First-principles data

With r²SCAN+rVV10, we obtain for monolayer NbOI2 in the NbOI2-type structure (at +2% strain along the halogen-bridged axis with the other axis held, uniform polarization reversal at fixed lattice, s is the path length over all atoms) (remark: not checked against measurements) a metal polar displacement along the M–O chain axis at s = 0.04 Å of 0.09 Å, a metal polar displacement along the M–O chain axis at s = 0.08 Å of 0.08 Å, a metal polar displacement along the M–O chain axis at s = 0.12 Å of 0.05 Å, a metal polar displacement along the M–O chain axis at s = 0.16 Å of 0.02 Å and a metal polar displacement along the M–O chain axis at s = 0.21 Å of 0.00 Å.